Calculated properties

Crystal & Space group & Case & Theory & Result \\
\hline
ordered Hf$_{0.5}$Ti$_{0.5}$Ta$_4$Mo & P-1 & - & DFT-PBEsol & average bond length from Hf to its 8 closest atoms 2.875 Å \\
BeHgZn₂Te₄ & I-4, #82 & - & mTASK & calculated lowest direct bandgap 2.095 eV \\
TiZnLu$_2$O$_6$ & R-3 & lattice parameters set to La$_2$ZnTiO$_6$ values & B1WC & calculated lowest direct bandgap 4.705 eV \\
TiPdSi & Pnma & - & TM & calculated band gap 0.00 eV \\
SnInAgZr & Pmmm & - & PET-OMAD-S (machine-learned potential) & lowest zone-center optical phonon frequency (negative if imaginary) 84.06 cm⁻¹ \\
Mg$_5$HgS$_4$Te$_2$ & R3 & - & DFT-PBEsol & elastic constant C$_{13}$ 33.33 GPa; elastic constant C$_{33}$ 64.45 GPa; elastic constant C$_{44}$ 13.16 GPa; VRH Poisson's ratio 0.359; longitudinal sound speed in the polycrystalline material 4.162 km/s; transverse wave speed c$_T$ in a polycrystalline solid 1.952 km/s \\
H2InBr5 & P1 & - & HSE06+D3(BJ) & heat of formation -0.74 eV atom⁻¹ \\
ordered Si$_{0.5}$Ge$_{0.375}$Sn$_{0.125}$ & P3m1 & - & DFT-PBEsol & electronic DOS in a window of about ±0.2 eV centered on the Fermi energy 0.095 states/eV per atom \\
lead sesquioxide (Pb$_2$O$_3$) & P2$_1$/c & uniaxially strained by +1% along [100] & DFT-PBEsol & calculated lowest direct bandgap 1.191 eV \\
VWGeSi$_3$ & Cm & - & DFT-r2SCAN & electronic DOS in a window of about ±0.2 eV centered on the Fermi energy 0.314 states/eV per atom; Drude ħω_p (rms average over x, y and z) 3.763 eV; product of resistivity and electron mean free path, averaged over directions 17.17 10⁻¹⁶ Ω m² \\
H$_4$SnP$_2$F$_2$ & C2/m & - & HSE06+D3(BJ) & calculated lowest direct bandgap 2.380 eV \\
CoSrO$_6$Br & P312 & uniaxially strained by +0.5% along [0001] & HSE06+BSE & E$_b$^exc of the direct-exciton ground state 1.074 eV; energy of the first bright exciton 2.150 eV \\
Ru$_2$Mo$_2$V$_3$TiN$_4$ & C2 & - & optPBE-vdW & electronic DOS in a window of about ±0.4 eV centered on the Fermi energy 0.723 states/eV per atom; E$_{mix}$ (ref. Ti$_2$MoRuN$_2$ and V$_2$MoRuN$_2$, both Imm2) 7.425 meV per atom \\
Ni$_4$Co & Immm & - & DFT-PBEsol & magnetization M 0.84 μ_B/atom \\
InIrRuHf & F-43m & - & DFT-HSE06 & calculated band gap 0.00 eV \\
MgBaS$_2$O$_8$ & P-3m1 & - & DFT-r2SCAN & heat of formation -2.34 eV atom⁻¹ \\
Ti2Pd2GeSi & R3m & - & TASK & direction-averaged hole mass m$_h$ (harmonic mean) 0.721 m₀ \\
Ti$_2$GeC & R-3m & - & DFT-PBEsol & electronic DOS in a window of about ±0.2 eV centered on the Fermi energy 0.525 states/eV per atom; Fermi-surface average of v$_F$ 3.802 10⁵ m/s; Drude ħω_p (rms average over x, y and z) 4.437 eV; ab-plane unscreened plasma frequency 4.724 eV; ħω_p,c 3.800 eV; product of resistivity and electron mean free path, averaged over directions 12.23 10⁻¹⁶ Ω m² \\
bismuth tantalate (BiTaO$_4$) & P2/c & - & DFT-r2SCAN & average bond length from Ta to its 6 closest atoms 2.008 Å \\
Sc4InGeC2 & P-6m2 & - & r2SCAN-L & electronic DOS in a window of about ±0.2 eV centered on the Fermi energy 0.355 states/eV per atom \\
ScAl3N4 & Amm2 & at 10 GPa & DFT-r2SCAN & lowest zone-center optical phonon frequency (negative if imaginary) 169.7 cm⁻¹; Tr(κ$_L$)/3 at room temperature 94.93 W/m·K; orientation-averaged phonon thermal conductivity at room temperature for isotopically pure material 95.02 W/m·K \\
wurtzite indium arsenide & - & (0001) plane strained biaxially by -3% & r2SCAN+D4 & energy difference ΔE with respect to the unstrained lattice 21.56 meV per atom; average in-plane stress (σ$_{xx}$ + σ$_{yy}$)/2 (tensile > 0) -4.235 GPa \\
ordered Cd$_{0.5}$Hg$_{0.5}$Se & Cm & - & DFT (LDA) & calculated band gap 0.00 eV \\
Bi$_2$Cd$_2$Ra & P-3m1 & - & PET-MAD-S 1.6 (machine-learned potential) & elastic constant C$_{44}$ 9.06 GPa; VRH Poisson's ratio 0.333 \\